Calculated properties

Within DD-RSH-CAM+SOC, Cs2KZrOH5 [I4mm] (-1% uniaxial strain along [100]) is found to have a calculated electronic band gap of 4.71 eV. Within DFT-HSE06, ordered Sn0.2Si0.2Ge0.6 [C2/m] is found to have a calculated electronic band gap of 0.53 eV. Cr1 Ni5 [Cmmm] was studied in optB86b-vdW, where its calculated electronic band gap equals 0.00 eV. Within M06-2X, Ba2 Cu2 S1 Se1 Te1 [Cm] ((001)-plane biaxial strain: +1%) is found to have a calculated electronic band gap of 4.03 eV.